Calculated properties

formula	case	functional	remark	electron affinity χ [eV]
CeOS	freestanding sheet	GGA-PBEsol	doubtful: the smearing may have much effect on the result	6.05
WTiMoS6	sheet, -1% uniaxial strain in its plane, at right angles to a shortest lattice vector	PW91	-	5.85
germanium monosulfide (GeS)	freestanding sheet	HSEsol	-	3.22
TiS2	sheet	GGA-PBE	-	5.72